{"formula": "NaCu3SSe", "sg": "P3m1, No. 156", "xc": "r2SCAN", "remark": "without LO-TO splitting", "ω_max(Γ) [cm^-1]": 410}
{"formula": "gamma-InSe", "sg": "R3m, No. 160", "xc": "r2SCAN+D3(BJ)", "volume [Å³ per atom]": 29.6}